Compound & System & Theory & Ge 4p contribution to the hole orbital after ionisation without geometry relaxation [%] & Ge 4s contribution to the hole orbital after ionisation without geometry relaxation [%] & H 1s contribution to the hole orbital after ionisation without geometry relaxation [%] & C 2p contribution to the hole orbital after ionisation without geometry relaxation [%] & O 2p contribution to the hole orbital after ionisation without geometry relaxation [%] & rms radius of the hole orbital for vertical ionization [angstrom] \\
\hline
gaseous GeH2(CO) & name: carbonyldihydridogermanium & ωB97M-V//ωB97X-D3(BJ) & 54 & 20 & 14 & 5 & 4 & 1.7 \\